Calculated properties

* bare (111)-oriented rhodium surface, ordered monolayer of the carboxylic acid C8H8O2 (R-COOH → RCOO* + ½ H2, R = benzyl), 4.6 molecules per nm², 2 per cell: rev-vdW-DF2 (remark: this kind of calculation missed its lab check) SAM thickness (uncoated surface's top atom to molecules' top atom, H atoms excluded) 7.5 Å
* bare (0001)-oriented ruthenium surface, ordered monolayer of the phosphonic acid C10H6F17O3P (R-PO(OH)2 → RPO3H* + ½ H2, R = 1H,1H,2H,2H-perfluorodecyl), 3.17 molecules per nm², 2 per cell: rev-vdW-DF2 (remark: this kind of calculation missed its lab check) SAM thickness (uncoated surface's top atom to molecules' top atom, H atoms excluded) 14.7 Å
* bare RuAl(110), ordered monolayer of the alkyne C20H38 (R-C≡CH → RCC* + ½ H2, R = octadecyl), 3.99 molecules per nm², 1 per cell: rev-vdW-DF2 (remark: this kind of calculation missed its lab check; r2SCAN+rVV10's magnetism here may be an artefact) SAM thickness (uncoated surface's top atom to molecules' top atom, H atoms excluded) 18.0 Å